Calculated properties

| compound | case | functional | remark | energy of the crystal that it was cut from relative to the bulk monoclinic (P21/c) phase [meV per cation] |
|---|---|---|---|---|
| a free-standing (100) film of 4 cation layers cut from tetragonal (P42/nmc) HfO2 | indexed on a 3.6 × 3.6 × 5.2 Å cell, bare | one-shot HSE06 on r2SCAN+rVV10 orbitals and geometries | not checked against measurements | 155.5 |
| Pca2_1 ZrO2 (001) slab in vacuum (6 cation layers) | polar axis c, with 1 × (O added as a peroxide) on each face per 27 Å² cell, faces named by its polarization as cut | PBEsol on r2SCAN+rVV10 geometries | not checked against measurements | 52.3 |